Compound & Case & Functional & Remark & Energy relative to O on the surface [eV] \\
\hline
atomic oxygen incorporated interstitially in tetragonal MoSi$_2$ just below its Si-terminated (112) facet & the most weakly bound atom of an adsorbed layer of 9.7 O atoms/nm² (8 per cell), with the others left on the surface, most stable site up to 2.15 Å deep & r²SCAN+rVV10 on rescaled rev-vdW-DF2 geometries & the same calculation in rev-vdW-DF2 missed its lab check on pure metals; the layer reconstructs the surface, and other reconstructions may be lower; a whole plane shifted sideways, so it may depend on the slab's size; metastable, as a structure with a displaced host atom lies over 1 eV lower; reference state: metastable, as a structure with another adatom moved lies lower & 1.10 \\
Co/Si-terminated CoSi(100) with O in a subsurface interstitial position & the most weakly bound atom of an adsorbed layer of 5.1 O atoms/nm² (4 per cell), with the others left on the surface, most stable site up to 2.15 Å deep & RPBE on rescaled rev-vdW-DF2 geometries & the same calculation in rev-vdW-DF2 missed its lab check on pure metals & 1.75 \\
subsurface interstitial O under the Al/Ru-terminated RuAl(110) surface & the most weakly bound atom of an adsorbed layer of 10.5 O atoms/nm² (8 per cell), with the others left on the surface, most stable site up to 2.15 Å deep & BEEF-vdW on rescaled rev-vdW-DF2 geometries & the same calculation in rev-vdW-DF2 missed its lab check on pure metals & 0.84 \\
Pt(111) with subsurface interstitial O & the most weakly bound atom of an adsorbed layer of 14.8 O atoms/nm² (7 per cell), with the others left on the surface, most stable site 2.15 to 4.3 Å deep & rev-vdW-DF2 & this method missed its lab check on pure metals; metastable, as a structure with a displaced host atom lies lower; reference state: metastable, as a structure with a displaced host atom lies over 1 eV lower & 0.27 \\